Cu_Al at the (112)[1-10] symmetric tilt grain boundary in θ-CuAl2, substituting on the most compressed Al site, one antisite atom per 0.83 nm²
functional: r2SCAN
remark: not checked against measurements
ΔE_seg from a substitutional site in bulk CuAl2 (negative = attractive): -0.73 eV